DFT results

Compound & Space group & Case & Method & Remark & Result \\
\hline
GaAs & F-43m & interstitial Be at the As core of the 90° Shockley partial, Burgers vector 1/6⟨112⟩, line along ⟨110⟩, glide plane (111), core structure: glide set, with the double-period reconstruction, one defect per 16.0 Å of line & r2SCAN meta-GGA & not checked against measurements; includes the potential of a charged line, which depends on the cell & transition level above the bulk valence band (0/-2, at the core) 0.30 eV; transition level above the bulk valence band (-2/-3, at the core) 0.68 eV \\
cubic Si & Fd$\bar{3}$m, No. 227 & substitutional Bi on the Si site at a perfect screw dislocation, Burgers vector 1/2⟨110⟩, line along ⟨110⟩, core structure: glide set, reconstructed with a double period, one defect per 15.4 Å of line & r2SCAN meta-GGA & not checked against measurements & transition level above the bulk valence band (+1/0, at the core) 0.47 eV \\
cubic AlSb & F$\bar{4}$3m, No. 216 & Cu interstitial at the Sb-core 30° Shockley partial dislocation, Burgers vector 1/6⟨112⟩, line along ⟨110⟩, glide plane (111), core structure: glide set, with its core atoms paired along the line, one defect per 17.5 Å of line & r2SCAN meta-GGA & not checked against measurements & transition level above the bulk valence band (+1/-1, in the bulk) 1.04 eV \\
hexagonal SiC & P6$_3$mc, No. 186 & vacant C site at the C-core 90° Shockley partial on the (0001) plane, 4H polytype, Burgers vector 1/3⟨1-100⟩, line along ⟨11-20⟩, glide plane (0001), core structure: glide set, with the single-period reconstruction, one defect per 12.3 Å of line & r2SCAN meta-GGA & not checked against measurements & transition level above the bulk valence band (+2/+1, in the bulk) 1.23 eV; transition level above the bulk valence band (+1/0, in the bulk) 1.44 eV; transition level above the bulk valence band (0/-1, in the bulk) 2.24 eV; transition level above the bulk valence band (-1/-2, in the bulk) 2.36 eV \\
cubic Ge & Fd$\bar{3}$m, No. 227 & B interstitial at the 90° Shockley partial dislocation, Burgers vector 1/6⟨112⟩, line along ⟨110⟩, glide plane (111), core structure: glide set, with the double-period reconstruction, one defect per 16.1 Å of line & r2SCAN meta-GGA & not checked against measurements & transition level above the bulk valence band (+1/-1, in the bulk) 0.32 eV \\
hexagonal AlN & P6$_3$mc, No. 186 & interstitial Be at the threading mixed (a+c) dislocation, Burgers vector 1/3⟨11-23⟩, line along [0001], glide plane (1-100), lowest core structure found, one defect per 10.0 Å of line & r2SCAN meta-GGA & not checked against measurements & transition level above the bulk valence band (+2/0, at the core) 1.93 eV; transition level above the bulk valence band (0/-2, at the core) 3.40 eV; transition level above the bulk valence band (+2/+1, in the bulk) 3.00 eV; transition level above the bulk valence band (+1/0, in the bulk) 3.88 eV \\
cubic InP & F$\bar{4}$3m, No. 216 & substitutional Ni on the In site at the P-core 90° Shockley partial, Burgers vector 1/6⟨112⟩, line along ⟨110⟩, glide plane (111), core structure: glide set, with the double-period reconstruction, one defect per 16.7 Å of line & r2SCAN meta-GGA & not checked against measurements; includes the potential of a charged line, which depends on the cell & transition level above the bulk valence band (-1/-2, at the core) 0.83 eV \\